Within DFT-LDA, ordered Cd0.2Zn0.8S (space group R3m) (+2% strain along the [0001] axis, no transverse cell relaxation) is found to have a directionally averaged hole effective mass (harmonic mean) of 0.516 m_0.
MgZn2CdO4 (space group Pm) was studied in MS2 (remark: doubtful: it includes the strain energy of another functional's geometry), where its E_f equals -1.6 eV/atom.